DFT results

## ordered RuSn0.5Si0.5 (P-6m2), with the lattice vectors of Fe2SnSi
PBEsol results
electronic DOS in a window of about ±0.4 eV centered on the Fermi energy: 1.067 states/eV per atom

## Si6CGe5 (P3m1), +0.8% isotropic strain within the (0001) plane
GFN1-xTB (tight binding) results
electronic DOS in a window of about ±0.4 eV centered on the Fermi energy: 0.096 states/eV per atom
strain energy: 1.538 meV atom⁻¹
mean in-plane stress (negative in compression): 1.483 GPa

## LiAuSb (P42/mmc)
PBEsol results
electronic DOS in a window of about ±0.4 eV centered on the Fermi energy: 0.390 states/eV per atom

## Ti7TaSiC3 (Cm), +4.5% shear, axes [001] and [010]
PBE results
electronic DOS in a window of about ±0.4 eV centered on the Fermi energy: 0.713 states/eV per atom
strain energy: 1.481 meV atom⁻¹
shearing stress: 0.663 GPa

## PdNi6AgIn4 (Pmm2), +0.75% isotropic strain within the (001) plane
PBEsol results
electronic DOS in a window of about ±0.4 eV centered on the Fermi energy: 0.769 states/eV per atom

## ZrCo6Ge6 (P6/mmm)
LDA results
electronic DOS in a window of about ±0.4 eV centered on the Fermi energy: 0.800 states/eV per atom

## W2MoVS8 (Pmm2)
PBEsol results
electronic DOS in a window of about ±0.4 eV centered on the Fermi energy: 0.235 states/eV per atom

## ordered Hf0.375Ti0.625N (P2/m), +3% (001) biaxial strain, out-of-plane dimension fixed
PBEsol results
electronic DOS in a window of about ±0.4 eV centered on the Fermi energy: 0.415 states/eV per atom
strain energy: 34.60 meV atom⁻¹
mean in-plane stress (negative in compression): 17.39 GPa

## ordered Sb2Se0.75Te0.25 (P3m1)
PBEsol results
remark: doubtful
electronic DOS in a window of about ±0.4 eV centered on the Fermi energy: 0.447 states/eV per atom

## MoRuN2 (Cmc21), +1% isotropic strain within the (001) plane
PBE results
electronic DOS in a window of about ±0.4 eV centered on the Fermi energy: 0.652 states/eV per atom
strain energy: 2.175 meV atom⁻¹
mean in-plane stress (negative in compression): 2.559 GPa

## Zr5TiN6 (Pmmm)
PBEsol results
electronic DOS in a window of about ±0.4 eV centered on the Fermi energy: 0.346 states/eV per atom

## ZrWSi4 (P2)
r2SCAN results
electronic DOS in a window of about ±0.4 eV centered on the Fermi energy: 0.251 states/eV per atom

## ordered Hf0.75Ti0.25Se2 (Cmmm)
PW91 results
remark: doubtful
electronic DOS in a window of about ±0.4 eV centered on the Fermi energy: 0.484 states/eV per atom

## LaCo5 (Cccm)
LDA results
remark: doubtful
electronic DOS in a window of about ±0.4 eV centered on the Fermi energy: 1.532 states/eV per atom
degree of spin polarisation around E_F: -46.97 %

## V4Co3Ni5Sn4 (P-43m)
PBE results
remark: doubtful: the average over energy may be far from the value at the Fermi level itself, and can even change the other way
electronic DOS in a window of about ±0.4 eV centered on the Fermi energy: 1.413 states/eV per atom

## TaWSe4 (P-3m1)
r2SCAN+rVV10 results
electronic DOS in a window of about ±0.4 eV centered on the Fermi energy: 0.338 states/eV per atom

## RuPt3Ni4Si8 (Pm)
LDA results
electronic DOS in a window of about ±0.4 eV centered on the Fermi energy: 0.295 states/eV per atom

## Ta2TiRuO8 (P2/m)
TPSS results
electronic DOS in a window of about ±0.4 eV centered on the Fermi energy: 0.452 states/eV per atom

## NbNi9In2 (P4/mmm)
rSCAN results
remark: doubtful
electronic DOS in a window of about ±0.4 eV centered on the Fermi energy: 0.530 states/eV per atom

## Sn4PtSe10 (P-3m1), +3% [11-20] uniaxial strain, lateral dimensions fixed
rev-vdW-DF2 results
electronic DOS in a window of about ±0.4 eV centered on the Fermi energy: 0.178 states/eV per atom
strain energy: 6.897 meV atom⁻¹
σ (uniaxial, tension positive): 2.909 GPa

## WSi3C4 (P3m1), +0.75% isotropic strain within the (0001) plane
r2SCAN results
electronic DOS in a window of about ±0.4 eV centered on the Fermi energy: 0.177 states/eV per atom
strain energy: 2.002 meV atom⁻¹
mean in-plane stress (negative in compression): 3.934 GPa

## Sn5CdO6 (Pm)
rSCAN results
electronic DOS in a window of about ±0.4 eV centered on the Fermi energy: 0.084 states/eV per atom

## Ba2Pt5Pd5 (Cmmm), -1.5% biaxial strain in the (001) plane
LDA results
electronic DOS in a window of about ±0.4 eV centered on the Fermi energy: 0.725 states/eV per atom

## ReSeTe (P3m1)
PBE+D3(BJ) results
electronic DOS in a window of about ±0.4 eV centered on the Fermi energy: 0.782 states/eV per atom
degree of spin polarisation around E_F: 4.53 %
max. atomic spin moment m_s: 0.365 Bohr magnetons

## PdAu (P4/nmm)
r2SCAN results
remark: doubtful: the average over energy may be far from the value at the Fermi level itself, and can even change the other way
electronic DOS in a window of about ±0.4 eV centered on the Fermi energy: 0.704 states/eV per atom

## ordered Hf0.2Ti0.8S0.6Se1.4 (P3m1)
LDA results
electronic DOS in a window of about ±0.4 eV centered on the Fermi energy: 0.292 states/eV per atom

## Fe2PtNi5 (Pmm2), +3% uniaxial strain along [001], other dimensions held
PBEsol results
electronic DOS in a window of about ±0.4 eV centered on the Fermi energy: 0.922 states/eV per atom
degree of spin polarisation around E_F: -55.76 %
max. atomic spin moment m_s: 2.947 Bohr magnetons
strain energy: 9.171 meV atom⁻¹
σ (uniaxial, tension positive): 8.728 GPa

## CoNiSi4 (C2/m), -2.4% (001) biaxial strain, out-of-plane dimension fixed
PBEsol results
electronic DOS in a window of about ±0.4 eV centered on the Fermi energy: 0.165 states/eV per atom
strain energy: 20.72 meV atom⁻¹
mean in-plane stress (negative in compression): -11.52 GPa

## TaW2SnSe3S5 (P3m1)
r2SCAN results
electronic DOS in a window of about ±0.4 eV centered on the Fermi energy: 0.305 states/eV per atom

## B2NP (P3m1)
rev-vdW-DF2 results
electronic DOS in a window of about ±0.4 eV centered on the Fermi energy: 0.233 states/eV per atom

## Cr5FeSe3Te3 (P3m1)
PBE results
electronic DOS in a window of about ±0.4 eV centered on the Fermi energy: 0.706 states/eV per atom
degree of spin polarisation around E_F: 25.33 %
max. atomic spin moment m_s: 3.033 Bohr magnetons

## TiMo4Cr3N8 (P3m1), at a pressure of 8 GPa
LDA (VWN) results
electronic DOS in a window of about ±0.4 eV centered on the Fermi energy: 0.546 states/eV per atom